DFT (PBE) gives W substituting for Ti (next to 6 Se) in Ti2SSe3 (P3m1) (1 in 8) (remark: doubtful: it includes the strain energy of another functional's geometry) a substitution energy of 2.26 eV.

DFT (PBE) predicts that Ni substituting for Co in Nb2MnCoSb2 (R3m) (1 in 4) has a substitution energy of 0.79 eV.

PBE+D3(BJ) predicts that Si substituting for Al (site 4 of 4) in Al4TeSe2S (P3m1) (under +0.75% of biaxial strain in the (0001) plane (on the ordered crystal's own axes), 1 in 16) has a substitution energy of 1.76 eV.

r2SCAN meta-GGA predicts that Mo<sub>Ti</sub> in TiTaSi<sub>4</sub> (No. 22) (1 of 6 replaced) has a substitution energy of 0.79 eV.